We ran DFT-PBEsol on chalcostibite CuSbS2 (at 4.5 GPa) and found that its computed band gap is 0.55 eV. When CuSbS2 (Pnma) at ambient pressure is measured, the band gap is 1.5 eV. We ran EAM (force field) on Ni2AgCu2Al5 (space group C2/m, no. 12) (+2.4% biaxial strain in the (010) plane) (remark: doubtful: it relaxed to a cell whose proportions differ from the given one's by over 8%) and found that its E(ε) − E(0) is 4.574 meV per atom and its mean in-plane normal stress in the tension-positive convention is 1.813 GPa. We ran DFT (LDA) on IrPt2PdSi4 (space group Pm, no. 6) (-1.6% uniaxial strain along [001]) and found that its electronic density of states near the Fermi level (within about 0.2 eV) is 0.235 states/eV per atom. When ZrTi3N2 (space group Imma, no. 74) is calculated with SevenNet-l3i5 (machine-learned potential), the formation energy from the elements is -1.30 eV per atom. When Sr2CoB2O6 (space group C2/m, no. 12) is calculated with DFT-PBEsol, the shortest B nearest-neighbour distance is 1.379 Å and the first-shell B bond distance (max.) is 1.392 Å. When SiH4 (space group C2/c, no. 15) (at 6 GPa) is calculated with HSE06+D3, the computed lowest direct bandgap is 6.529 eV and the optical transition energy (median) is 9.515 eV. When Pb3O4 (space group Pbam, no. 55) (+1% uniaxial strain along [100]) is calculated with optB88-vdW, the computed lowest direct bandgap is 1.419 eV. When LiAlSe2 (space group I-42d, no. 122) is calculated with DFT (LDA), the mean atomic volume is 22.2 Å^3/atom. We ran HSE06+D3 on C6H12Se2 (space group P-1, no. 2) (at 1.5 GPa) and found that its computed lowest direct bandgap is 2.829 eV. We ran DFT-r2SCAN on CoNi2CuSn4 (space group P3m1) and found that its electronic density of states near the Fermi level (within about 0.2 eV) is 0.556 states/eV per atom. We ran r²SCAN+rVV10 on Zr5Pt4Au (space group P4/mmm, no. 123) and found that its electronic density of states near the Fermi level (within about 0.2 eV) is 0.894 states/eV per atom. We ran DFT-PBEsol on Fe2Ni7 (space group P-62m) (-2.4% biaxial strain in the (10-10) plane) and found that its computed band gap is 0.00 eV.